Calculated properties

According to optB88-vdW//rev-vdW-DF2, the reaction MoH* + H* → Mo* + H2* on Mo(321) (remark: the same calculation in rev-vdW-DF2 missed its lab check; probably too high; no saddle, and the path may rise further) has an E_a along the proposed path (from separately adsorbed reactants) of 1.05 eV.

According to harmonic transition-state theory on rev-vdW-DF2, the reaction Al(CH2CHCH2)(N(CH3)2)2* → Al(CH2CHCH2)(N(CH3)2)* + N(CH3)2* on Al/Ir-terminated IrAl(110) (remark: this method missed its lab check on barriers) has a 200 °C forward rate constant, log10(k/s⁻¹) of 3.7, a 300 °C forward rate constant, log10(k/s⁻¹) of 5.4, a 400 °C forward rate constant, log10(k/s⁻¹) of 6.6, a log10 of the reverse rate coefficient in s⁻¹ per surface site at 300 °C, for unit coverages of the reacting species of 6.9 and a log10 of the reaction probability per gas-surface collision at 300 °C of 0.0.

According to transition-state theory on rev-vdW-DF2//r2SCAN+rVV10, the reaction O-H* + MoCl5 → O-MoCl4* + HCl at a full inhibitor layer of aniline (bound by aniline + OH* → C6H6N* + H2O; 4.2 per nm²), less one molecule per cell, on amorphous HfO2 with 6.7 OH per nm² (1.19 nm² cell, gas at 10 Pa) (remark: not checked against measurements; one patch of a glass that a learned potential made; with estimated vibrations) has an Arrhenius activation energy of the surface reaction starting from the adsorbed state at 400 °C of 0.77 eV, a log10(k/s⁻¹) from the adsorbed state at 400 °C of 7.8 and a log10 of the reactive sticking coefficient at 400 °C of -3.1.

According to HSE, a Ga dangling bond (backed by three As) near the interface of Al2O3 on In0.5Ga0.5As(110) (0.8 Å into the In0.5Ga0.5As from interface 2, the lower (110) face of In0.5Ga0.5As against Al2O3) (remark: one site in one model; this method failed its lab check on Si and SiC) has an effective Hubbard correlation energy U of the defect at charge 0 of 0.01 eV.

According to scalar-relativistic r2SCAN, the N–Ge pair (neutral atoms, isolated) (most stable electronic state found) has a highest occupied molecular orbital energy at a separation of 1.5 Å of -7.24 eV.

At the r²SCAN level, a Ga atom (bonded to 4 O; to 5 O without the defect; 2.36 Å from the defect) at an O vacancy holding two H (charge 0; as two H on metals; the missing O was bonded to 2 In and 2 Ga; nearest metals Ga at 1.8 Å, In at 2.1 Å, Ga at 2.4 Å, In at 2.5 Å and In at 3.6 Å) in amorphous InGaZnO4 quenched at 270 K/ps (remark: such values missed their lab check; a learned potential made the glass) shows a ⁷¹Ga quadrupolar coupling constant C_Q of -15.1 MHz and a η (EFG) of 0.56.

At the HSE level, Ga on Si's site next to a vacancy of Si in diamond cubic Si (Fd-3m) (in the lowest form on its migration path) (remark: the same calculation in r2SCAN missed its lab check) shows a relaxation volume of the defect with charge 0 of -8.2 Å³.

At the r2SCAN+rVV10 level, the reaction RuO4 → RuO3* + O* at a full inhibitor layer of trimethylamine (bound by NMe3 → C3H8N* + ½ H2; 3.2 per nm²) on clean (0001) surface of ruthenium (surface cell area 1.57 nm²) (remark: not checked against measurements; from a constrained structure, not a true saddle) shows a saddle-point energy relative to the isolated reactants of -4.57 eV and a ΔE_TS = E_TS(with inhibitor) − E_TS(without inhibitor), best site on each surface of 0.69 eV.

According to r2SCAN+rVV10, the reaction O-SiHCl2* + H2O → O-SiHCl(OH)* + HCl (co-reactant's ligand exchange; following O-H* + SiHCl3 → O-SiHCl2* + HCl; the grafted Si is bonded to one O of the surface) on alpha-cristobalite SiO2 (101) surface, single silanol coverage 4.9 /nm² (1.63 nm² supercell) (remark: not checked against measurements) has an E_ads before reaction (negative = bound) of -0.67 eV, an E_rxn (separated products vs. separated reactants) of -0.41 eV, an E_rxn with the gaseous product still adsorbed, relative to the separated reactants of -0.76 eV and a desorption energy of the gaseous product of 0.35 eV.

According to rev-vdW-DF2, CH2CHCH* dissociation to CHCHCH* + H* at the (111) surface of copper (remark: not checked against measurements) has a reaction energy at infinite separation of the adsorbed species of 0.44 eV.

According to r²SCAN, Li+Ga co-substituted rocksalt ZnO (cation-site fractions: 4.17% Li, 4.17% Ga) (stress-free, Zn44Li2Ga2O48 SQS supercell, one configuration) (remark: not checked against measurements) has a lattice constant a of 4.259 Å.

At the PBEsol (partly with r2SCAN force constants) + T-matrix and Boltzmann transport level, a vacancy on O's site in beta-gallium(III) oxide (C2/m, No. 12) (threefold-coordinated O site with two tetrahedral Ga neighbors, +2 charge state, free-carrier scattering neglected, defect concentration 1×10²⁰ cm⁻³, directionally averaged) (remark: the same calculation in r2SCAN missed its lab check on dopants that give free carriers; the defect's scattering is probably a little low; a lower structure may have been missed; this charge state may not be the stable one) shows a k_L (T = 200 K) of 18.3 W m-1 K-1, a k_L (T = 400 K) of 9.68 W m-1 K-1 and a k_L (T = 600 K) of 6.73 W m-1 K-1.

According to ωB97M-V//ωB97X-D3(BJ), the gas-phase dissociation Se(SiMe3)2⁺ → Se(SiMe3) + SiMe3⁺ (remark: not checked against measurements) has a fragmentation energy at 0 K of 1.82 eV.

According to r2SCAN+rVV10, the Mo_i defect in rhombohedral antimony(III) telluride (R-3m, No. 166) has a shortest Mo–Sb bond length, q = +2 of 2.77 Å and a shortest Mo–Te bond length, q = 0 of 2.49 Å.

According to r2SCAN ΔSCF, an In atom (with a share of the trapped electrons; neighbours O at 2.10, 2.30, 2.37 and 2.59 Å; nearest metal In at 2.76 Å; 1.81 Å from the defect) at an O vacancy (charge 0; the missing O was bonded to 3 In; nearest metals In at 1.8 Å, In at 2.0 Å, In at 2.6 Å, Ga at 3.4 Å and Ga at 4.0 Å) in amorphous 1:2:1 indium-gallium-zinc oxide (remark: not checked against measurements; a learned potential made the glass; includes a lasting rearrangement of the glass) has a ΔBE(In 3d) relative to the In mean in the defect-free film of -0.48 eV.

According to LAK on r2SCAN geometries, a Zn atom (bonded to 5 O; to 4 O without the defect; 3.79 Å from the defect) at an O vacancy (charge 0; the missing O was bonded to 3 In and 1 Zn; nearest metals Zn at 1.7 Å, In at 2.1 Å, In at 2.1 Å, In at 2.6 Å and In at 3.5 Å) in amorphous 2:1:1 indium-gallium-zinc oxide (remark: such values missed their lab check; a learned potential made the glass) has a ⁶⁷Zn NQCC (C_Q) of 17.6 MHz.

At the B2GP-PLYP-D3(BJ)//ωB97X-D3(BJ) level, the gas-phase dissociative ionization e⁻ + AsMe3 → AsMe2⁺ + CH3 + 2 e⁻ (remark: not checked against measurements) shows a thermodynamic threshold (T = 0 K) of 10.50 eV.

According to detailed balance with unit sticking on optB88-vdW//rev-vdW-DF2, cyclo[CH2CH2CH2CH2CH2] on Ru/Si-terminated CsCl-type RuSi(110) (remark: the same calculation in rev-vdW-DF2 missed its lab check on binding energies) has a log10(k_d/s⁻¹) for desorption at 200 °C of 9.9, a log10(k_d/s⁻¹) for desorption at 300 °C of 11.0 and a log10(k_d/s⁻¹) for desorption at 400 °C of 11.7.

At the HSE06 at r2SCAN's lattice level, C_Si-Ge_Si in beta-silicon nitride (P63/m, No. 176) (charge 0, Cs symmetry, local vibrational mode: the 2nd highest of 4, in a phonon gap) (remark: its lab check passed, but had no case like this) shows a harmonic vibrational frequency of 829 1/cm.

According to r2SCAN+rVV10//rev-vdW-DF2, the elementary step C2H5* → CH3CH* + H* on the Si-terminated (011) surface of PtSi (axes b < a < c) (remark: the same calculation in rev-vdW-DF2 missed its lab check) has a transition-state energy relative to the adsorbed reactant of 1.90 eV.

At the HISS level, the Re_Zr defect in monoclinic zirconium dioxide (P21/c, No. 14) (total magnetic moment 1 μB for q = -2 and 0 μB for q = -3) (remark: one charge is never the lowest (negative U); the spin is unsure; such values missed their lab check) shows a Franck–Condon energy E_FC in final charge state -2, from the ground-state geometry of initial charge state -3 of 1.20 eV and a Franck–Condon energy E_FC in final charge state -3, from the ground-state geometry of initial charge state -2 of 1.08 eV.

At the detailed balance with unit sticking on optB88-vdW//rev-vdW-DF2 level, SiI2 adspecies on the Si termination of C54 TiSi2(111) (remark: the same calculation in rev-vdW-DF2 missed its lab check on binding energies; some starts fell apart, so it may be short-lived) shows a log10(k_d/s⁻¹) for desorption at 200 °C of -4.9, a log10(k_d/s⁻¹) for desorption at 300 °C of -1.1 and a log10(k_d/s⁻¹) for desorption at 400 °C of 1.6.

At the r2SCAN-D4//PBE0-D3(BJ) level, the gas-phase reaction Ni(CO)3(NMe3) → Ni(CO)3 + NMe3 (remark: this method missed its lab check) shows a ΔH_diss(298 K) of the bond of 90.4 kJ/mol.

According to r2SCAN on r2SCAN+rVV10 geometries, a Ga atom (bonded to 3 C) of intact adsorbed GaMe3 on bare Ir(111) (coverage 0.98 per nm²) (remark: at best metastable, as a reacted form is lower; a charge-transfer final state, so the main line may lie higher) has a Bader charge of Ga with the core hole (hole charge included) of 1.26 e and a number of electrons gained by the adsorbate on core-hole formation from Bader analysis, which overestimates the charge transfer of 0.67.